{"formula": "wurtzite aluminium nitride", "case": "Al-site P (P_Al), charge -1, spin 1/2, about Cs symmetry, nucleus: Al with 4 N at 1.87 to 1.94 Å, 3.09 Å from the atom with the most spin, mean of 2 alike", "xc": "HSE06 hybrid DFT", "remark": "this charge is never the stable one", "aluminum-27 nuclear quadrupole coupling eQV_zz/h [MHz]": 3.88, "asymmetry parameter η": 0.77, "Voronoi spin population of the atom [electrons]": 0.005, "PAW-sphere s spin population of the atom [electrons]": 0.001, "l = 1 component of the spin population in the atom's PAW sphere [electrons]": 0.001, "Nd↑ − Nd↓ in the atom's PAW sphere [electrons]": 0.001}
{"formula": "alpha-Al2O3", "sg": "R-3c", "case": "interstitial Cu, charge +3, spin 1, about S6 symmetry, nucleus: Al with 6 O at 1.81 to 2.12 Å, 3.73 Å from the atom with the most spin, mean of 6 alike", "xc": "PBEsol on HSE06 geometries", "aluminum-27 nuclear quadrupole coupling eQV_zz/h [MHz]": 3.87, "Voronoi spin population of the atom [electrons]": 0.003}